DFT results

Compound	Symmetry	System	Functional	Remark	Result	experiment
hexagonal ZnTiO3	-	-	evGW@r2SCAN	-	calculated bandgap energy 6.17 eV	band gap = 3.1 eV
AlIn2As3	P6322	-	PET-OMAD-S (machine-learned potential)	-	cell volume per atom 21.5 Å³ per atom	-
Sn5S2Se2Te	R3m	-	DFT-LDA	-	calculated bandgap energy 0.29 eV	-
PdSnBi2	Cmmm	constrained to the PdSnSb2 lattice	PET-OMat-S (machine-learned potential)	without LO-TO splitting	highest Γ-point phonon frequency 186 cm^-1	-
HfCuGe	P-6m2	-	hybrid DFT (HSE06)	-	average DOS within approximately ±0.2 eV of the Fermi level 0.336 states/eV per atom	-
In4NP2As	P3m1	constrained to the In4NP2Sb lattice	PET-MAD-S 1.6 (machine-learned potential)	without LO-TO splitting	highest Γ-point phonon frequency 489 cm^-1	-
TiVP	Pmmn	-	DFT (r2SCAN)	doubtful: it includes the strain energy of another functional's geometry	formation enthalpy -1.11 eV per atom	-
Cd2MgZn3Se6	P1	-	hybrid DFT (HSE06)	-	calculated Eg (direct) 2.194 eV	-
VMnAl2	F-43m	-	HLE17	doubtful: the gap is so narrow that the bands may be inverted	harmonic average of the effective mass of holes over crystal directions 0.587 m_e	-
Lu4S3O4	Amm2	-	DFT (r2SCAN)	-	harmonic average of the effective mass of holes over crystal directions 0.777 m_e	-
In2AlP3	P-3m1	(0001) in-plane biaxial strain of -3%	WC	-	average DOS within approximately ±0.2 eV of the Fermi level 0.490 states/eV per atom	-
Mg2ZnCdO4	I-4	-	r2SCAN+D3(BJ)	doubtful: it includes the strain energy of another functional's geometry	formation enthalpy -2.13 eV per atom	-